Simulation summary

Crystal	Symmetry	Case	Theory	Remark	Result	experiment
α-WO<sub>3</sub>	P4/nmm, No. 129	uniaxial [110] strain of +2%	PBE	-	strain energy per atom 8.318 meV atom⁻¹; uniaxial normal stress (compression negative) 9.380 GPa	-
W<sub>3</sub>Nb<sub>5</sub>	Cmm2, No. 35	-	PET-OMat-S (machine-learned potential)	-	wavenumber of the lowest-lying optical phonon at the Brillouin zone centre (negative if imaginary) 30.15 cm-1	-
SnCu	R-3m	-	PBE	-	ρ 7.871 g cm⁻³; mean nearest-neighbour distance 2.779 Å; unit-cell parameter a 3.324 Å; c-axis lattice parameter 12.06 Å; mean Sn-site bond distance (CN = 12) 3.051 Å	-
ZnTeCl	P21/m	-	LDA	doubtful	electronic density of states near the Fermi level (within about 0.2 eV) 0.146 states/eV per atom	-
FeMn<sub>2</sub>Pt	Pmmm, No. 47	-	PBEsol	not the ground state; doubtful	V/N 12 Å3/atom	-
ordered AlP<sub>0.5</sub>As<sub>0.5</sub>	R3m, No. 160	-	PET-OMat-S+D3(BJ) (machine-learned potential)	without LO-TO splitting	top zone-centre optical mode 425 cm-1	-
B<sub>6</sub>N<sub>5</sub>As	R32, No. 155	-	rev-vdW-DF2	-	E<sub>f</sub> -0.7 eV atom⁻¹	-
TaVO<sub>5</sub>	Pmc2<sub>1</sub>, No. 26	-	PBE	-	E<sub>f</sub> -2.5 eV atom⁻¹	-
BiOI	-	atomically thin sheet, +3% uniaxial strain along the shortest lattice vector, other dimensions fixed	PBE0@PBE	-	theoretical smallest direct gap 3.360 eV	-
GaAs	-	lattice fixed to that of GaP	PBE	-	Poisson's ratio from the Hill-averaged bulk and shear moduli 0.317; longitudinal sound velocity v<sub>l</sub> (polycrystalline) 5.377 km s⁻¹; speed of sound (shear waves, polycrystal) 2.784 km s⁻¹; Debye temperature Θ<sub>D</sub> from the average sound velocity 337.1 K	unstrained GaAs (F-43m): Poisson's ratio = 0.24, longitudinal speed of sound = 5.09 km/s (298 K), transverse speed of sound = 3.35 km/s (single crystal, 300 K, piezoelectrically active shear mode); unstrained GaAs (cubic, F-43m): Debye temperature = 344 K
CoAuCu2Sn4	P2/m	-1% biaxial strain in the (001) plane	SCAN	-	electronic density of states near the Fermi level (within about 0.2 eV) 0.440 states/eV per atom	-
AgZn	Pm-3m, No. 221	lattice fixed to that of MnZn	optB88-vdW	-	electronic density of states near the Fermi level (within about 0.2 eV) 0.213 states/eV per atom; average band velocity magnitude at E<sub>F</sub> 15.59 10⁵ m/s	-